Computed values

Formula  Symmetry  System  Theory  Remark  Result
GaAl4P5  I-4  +1.6% biaxial strain in the (001) plane  PBEsol  without LO-TO splitting  highest phonon wavenumber at q = 0 (without LO–TO splitting) 428 cm^-1
c-Zr3N4  I-43d  +1% biaxial strain in the (001) plane  PET-OMat-S (machine-learned potential)  -  wavenumber of the lowest-lying optical phonon at the Brillouin zone centre (negative if imaginary) 114.6 cm^-1
Al2 Se4 Zn1  P-42m  -  r²SCAN  -  average ε∞ 5.690; long-wavelength refractive index n∞ averaged over polarisation directions 2.385; birefringence n∥ − n⊥ relative to the optic axis 0.003
Ag2 Rb2 Se1 Te1  P-6m2  (10-10) biaxial strain, ε∥ = -3%, ε⊥ = 0  PBEsol  -  wavenumber of the lowest-lying optical phonon at the Brillouin zone centre (negative if imaginary) 42.09 cm^-1